Simulation summary

AlCuAg₂Sc₄ (R3̄m), neutral point defect Cu_Al, periodic cell with 32 atoms by HSE12s -> near-Fermi-level density of states (DOS, window half-width ≈ 0.4 eV) 0.582 states/eV per atom
EuHg3 (P63/mmc) by PBEsol (remark: not the ground state) -> spin polarisation in the vicinity of the Fermi level 50.22 %, VRH shear modulus G 12.64 GPa, Young's modulus (Voigt–Reuss–Hill average) 35.02 GPa, elastic constant C11 62.03 GPa, elastic constant C12 47.27 GPa, elastic constant C13 38.65 GPa
AlP₃(101̄1) surface (R3̄m), t_film = 10.2 Å by rev-vdW-DF2 (remark: doubtful: it includes the strain energy of another functional's geometry) -> surface energy 0.71 J m⁻²
Ag₄KCs₃F₁₂ (P422) by LDA (remark: doubtful: it includes the strain energy of another functional's geometry) -> formation enthalpy -2.07 eV/atom